First-principles data

atomic H adsorbed on hydroxylated monoclinic HfO2(-111), with 2.3 terminal OH and 2.3 bridging OH per nm², coverage 0.76 per nm²; r2SCAN+rVV10 (remark: not checked against measurements; a bond of the surface opens); adsorption energy E_ads (negative = exothermic): -0.80 eV; adsorption energy with respect to 1/2 H2(g): 1.54 eV
SiH2I2 adsorbed on fluorinated β-Ga2O3(010), with 2.9 terminal F and 8.7 bridging F per nm², coverage 0.73 per nm², intact; RPBE-D3//r2SCAN+rVV10 (remark: not checked against measurements; the surface is metastable, as it has a lower form; at best metastable, as a reacted form is lower in r2SCAN+rVV10); adsorption energy E_ads (negative = exothermic): -0.72 eV
BMe3 adsorbed on TiN(111), with a full layer of NH in the places of the next N, coverage 1.08 per nm², intact; vdW-DF2 (remark: not checked against measurements; an idealized termination); adsorption energy E_ads (negative = exothermic): -0.40 eV
SiH2(NHtBu)2 adsorbed on bare cubic TaN(100), distorted, coverage 0.65 per nm², intact; rev-vdW-DF2 (remark: the same calculation in r2SCAN+rVV10 missed its lab check; the thin slab distorts; the surface is metastable, as it has a lower form); adsorption energy E_ads (negative = exothermic): -2.57 eV
Si0.5Ge0.5(100)-(2×1) with H-capped dimers (one H per dimer atom) and adsorbed B2H6, non-dissociative adsorption, θ = 0.82 nm⁻²; rev-vdW-DF2//r2SCAN+rVV10 (remark: not checked against measurements; one random arrangement of the alloy); adsorption energy E_ads (negative = exothermic): -0.21 eV
NMe2Pr adsorbed on hydroxylated α-Al2O3(0001), with 15.3 bridging OH per nm², non-dissociative adsorption, θ = 0.73 nm⁻²; ωB97M-V//r2SCAN+rVV10 (remark: not checked against measurements); adsorption energy E_ads (negative = exothermic): -0.86 eV
MoOCl3 adsorbed on Mo(110) precovered with 5.3 Cl per nm², 1.12 nm² cell; optB88-vdW//rev-vdW-DF2 (remark: the same calculation in rev-vdW-DF2 missed its lab check on clean surfaces; the layer rearranges into a higher form than its reference, and a lower one may exist; it may split as it lands); E_ads (negative if bound): -3.79 eV
CO_ad on the Si-terminated (112) facet of tetragonal MoSi2 in the presence of 15.7 preadsorbed silicon atoms per nm², 1.65 nm² surface supercell; optB88-vdW//rev-vdW-DF2 (remark: the same calculation in rev-vdW-DF2 missed its lab check on clean surfaces; the surface itself rearranges; the layer rearranges into a lower form than its reference; the search may have missed a lower arrangement of the layer; the layer is metastable); E_ads (negative if bound): -1.45 eV
atomic O adsorbed on Ge(111), with one Cl on each top Ge atom, coverage 0.80 per nm²; r2SCAN+rVV10 (remark: not checked against measurements; a bond of the surface opens); adsorption energy E_ads (negative = exothermic): -4.36 eV; adsorption energy with respect to 1/2 O2(g): -1.53 eV
1,3-dimethylimidazol-2-ylidene adsorbed on dried amorphous SiO2, with strained, exposed Si and 1.4 free OH per nm², non-dissociative adsorption, θ = 0.69 nm⁻²; r2SCAN+rVV10 (remark: this method missed its lab check; one small patch, and a learned potential made the glass; the surface is metastable, as it has a lower form); adsorption energy E_ads (negative = exothermic): -2.86 eV
O3 on clean Cu(100), non-dissociative adsorption, θ = 0.99 nm⁻²; r2SCAN+rVV10 (remark: this method missed its lab check; at best metastable, as a reacted form is lower in r2SCAN+rVV10); adsorption energy E_ads (negative = exothermic): -3.70 eV
Ga(NMe2)3 adsorbed on hydroxylated bixbyite In2O3(111), with 3.4 bridging OH per nm², non-dissociative adsorption, θ = 0.56 nm⁻²; RPBE-D3//r2SCAN+rVV10 (remark: not checked against measurements; counts from the monomer, though the vapour can be largely dimers; a bond of the surface opens); adsorption energy E_ads (negative = exothermic): -2.11 eV